Simulation summary

compound	case	theory	remark	mean high-frequency relative permittivity
monoclinic (P21/c) ZrO2 with Mg on 6.25% of the cation sites and compensating vacancies on 3.12% of the O sites	stress-free, one quasi-random Zr30Mg2O62 cell	r2SCAN+rVV10	not checked against measurements	4.72
polar orthorhombic (Pca21) Hf0.5Zr0.5O2 with Y on 6.25% of the cation sites, Gd on 6.25% of the cation sites and compensating vacancies on 3.12% of the O sites	stress-free, one quasi-random Hf14Zr14Y2Gd2O62 cell	GGA-PBEsol	not checked against measurements	5.15
polar orthorhombic (Pca21) Hf0.5Zr0.5O2 with Lu on 12.5% of the cation sites and Ta on 12.5% of the cation sites	stress-free, one quasi-random Hf12Zr12Lu4Ta4O64 cell	GGA-PBEsol	not checked against measurements	5.36
polar orthorhombic (Pca21) ZrO₂ with La on 6.25% of the cation sites and compensating vacancies on 1.56% of the O sites	fully relaxed, single Zr₃₀La₂O₆₃ SQS	LDA	not checked against measurements	5.45
P42/nmc-phase ZrO₂ whose cation sites are 3.12% Ca and whose O sites are 1.56% vacant, the vacancies compensating the dopant	on a (111) polar-phase template at -1% epitaxial strain, in its own energetically favored orientation, one Zr₃₁CaO₆₃ quasirandom configuration	GGA-PBEsol	not checked against measurements	5.51
ZrO₂:Gd,Ge (P21/c monoclinic), Gd on 12.5% and Ge on 6.25% of cation sites, compensating vacancies on 3.12% of O sites	fully relaxed, single Zr₂₆Gd₄Ge₂O₆₂ SQS	r2SCAN+rVV10	not checked against measurements	4.68
ZrO₂ (polar orthorhombic, No. 29) doped with Mg and Nb on 3.12% and 6.25% of the cation sites respectively	fully relaxed, single Zr₂₉Nb₂MgO₆₄ SQS	HSE	not checked against measurements	4.72
gadolinium and niobium co-doped tetragonal-phase ZrO₂ (P42/nmc), at 6.25% and 6.25% of cation sites, respectively	fully relaxed, single Zr₂₈Gd₂Nb₂O₆₄ SQS	r2SCAN+rVV10	not checked against measurements	5.12
t-phase ZrO₂ (space group P42/nmc)	coherent with the (011) plane of the polar phase at +1% biaxial strain, in its own most stable orientation	LDA	not checked against measurements	5.52
monoclinic (P21/c) Hf0.5Zr0.5O2 with Dy on 18.8% of the cation sites and compensating vacancies on 4.69% of the O sites	stress-free, one quasi-random Hf13Zr13Dy6O61 cell	LDA	not checked against measurements	4.92
Ge-substituted Pca2₁ Hf₀.₅Zr₀.₅O₂, 3.12% of cation sites	fully relaxed, single Zr₁₆Hf₁₅GeO₆₄ SQS	GGA-PBEsol	not checked against measurements	5.32
O-deficient, Mg-doped monoclinic ZrO₂ (P21/c), 9.38% of cation sites holding Mg and 4.69% of O sites empty for charge neutrality	fully relaxed, single Zr₂₉Mg₃O₆₁ SQS	r2SCAN+rVV10	not checked against measurements	4.64